Computed values

When MgZnGe2As4 (C2, no. 5) is calculated with HSE06, with r2SCAN's spin-orbit correction, the computed bandgap of the photodiode absorber is 1.25 eV. When ZrSnO4 (P2/c, no. 13) (wavelength: 193, thickness: 1200, diameter: 40, bias: 3, gap: HSE06, bands: semilocal) is calculated with HSE06, with r2SCAN's spin-orbit correction, the computed bandgap of the photodiode absorber is 5.25 eV. We ran HSE06, with r2SCAN's spin-orbit correction on In3AsP2 (Imm2) (wavelength: 670, thickness: 2000, diameter: 20, bias: 3, gap: HSE06, bands: semilocal, hole mobility: 500) (remark: with an input set by hand) and found that its computed bandgap of the photodiode absorber is 0.93 eV. We ran HSE06, with r2SCAN's spin-orbit correction on Al2CTe (Pna21, no. 33) (wavelength: 405, thickness: 400, diameter: 20, bias: 0.8, gap: HSE06, bands: semilocal) and found that its computed bandgap of the photodiode absorber is 2.13 eV. When Bi3InS6 (R3m) is calculated with HSE06, with r2SCAN's spin-orbit correction, the computed bandgap of the photodiode absorber is 0.66 eV. When NaLiZn4In2Te8 (P-42m, no. 111) (wavelength: 470, thickness: 400, diameter: 20, bias: 0.8, gap: HSE06, bands: semilocal, shift: 0.39) is calculated with HSE06, with r2SCAN's spin-orbit correction and a shift set by hand (remark: with an input set by hand), the computed bandgap of the photodiode absorber is 2.10 eV. We ran HSE06, with r2SCAN's spin-orbit correction on Ba3CaMg5Bi6 (P31m, no. 157) (wavelength: 980, thickness: 1000, diameter: 20, bias: 1, gap: HSE06, bands: hse06) and found that its computed bandgap of the photodiode absorber is 0.59 eV. We ran HSE06, with r2SCAN's spin-orbit correction on Lu3InO6 (R-3, no. 148) (wavelength: 193, thickness: 1200, diameter: 40, bias: 3, gap: HSE06, bands: semilocal) and found that its computed bandgap of the photodiode absorber is 4.81 eV. When MgGe4S2 (P-3m1, no. 164) is calculated with HSE06, with r2SCAN's spin-orbit correction, the computed bandgap of the photodiode absorber is 1.08 eV. We ran HSE06, with r2SCAN's spin-orbit correction on In2Al3BiSb4 (R3m) (wavelength: 940, thickness: 800, diameter: 10, bias: 2.8, gap: HSE06, bands: hse06) and found that its computed bandgap of the photodiode absorber is 0.70 eV. When TlBiS2 (R-3m) (wavelength: 850, thickness: 1500, diameter: 20, bias: 2, gap: HSE06, bands: hse06) is calculated with HSE06, with r2SCAN's spin-orbit correction, the computed bandgap of the photodiode absorber is 0.30 eV. We ran HSE06, with r2SCAN's spin-orbit correction on GaAlN2 (Pmn21, no. 31) (wavelength: 248, thickness: 2000, diameter: 50, bias: 3, gap: HSE06, bands: semilocal) and found that its computed bandgap of the photodiode absorber is 4.06 eV.